First-principles data

- neutral hydrolysis of the Ti–N bond of Ti(OH)₃-NHTi(OH)₃ (a model cluster for the oxidized titanium nitride surface) in water, hydrolyzed in pure water, 3 more waters included explicitly: r2SCAN-D4/SMD//B3LYP-D4 (remark: this method missed its lab check; the metal has fewer neighbors than in many solids, so may react far more easily than its film; the metal may hold too few waters; ωB97M-V's barriers on metals are below measured ones; forms with a further bridge, which can be much lower, were left out) Gibbs energy barrier at 25 °C (largest rise from the reactants or any minimum reached first) 17.0 kJ/mol, log10 of the Eyring rate per bond in s⁻¹ (25 °C, in pure water) 9.8